When the elementary step cyclo[C(C(CH₂)(CH₃))CHCHC(CH₃)(O)CHCH]* -> cyclo[C(C(CH)(CH₃))CHCHC(CH₃)(O)CHCH]* + H* on the Ru(101̄1) surface is calculated with optB88-vdW//rev-vdW-DF2 (remark: not checked against measurements), the ΔEr (each adsorbed species calculated separately) is 0.06 eV. When the surface reaction ZnF(ads) + H(ads) → Zn(ads) + HF(ads) on Mo(110) is calculated with r²SCAN+rVV10//rev-vdW-DF2 (remark: this method puts whole depositions too far uphill), the ΔEr (each adsorbed species calculated separately) is 1.50 eV.